F-passivated 2×1 Si(100) surface with each dimer atom capped by a single F, one impact of a neutral 25 eV Xe atom, incident along the normal, aimed at a point 0.1 Å from the highest Si atom, on a line that passes 0.59 Å from F 1.5 Å above the top and 0.10 Å from Si at the top, slab at 0 K
functional: r2SCAN molecular dynamics
remark: one trajectory, not a mean
Xe projectile depth at deepest penetration (from the topmost host atom, positive downward): 0.42 Å
nearest approach of the impinging particle to any fluorine atom: 1.98 Å
nearest approach of the impinging particle to any silicon atom: 2.25 Å
peak recoil kinetic energy of any single Si atom in the slab: 3.08 eV
peak recoil kinetic energy of any single F atom in the slab: 8.25 eV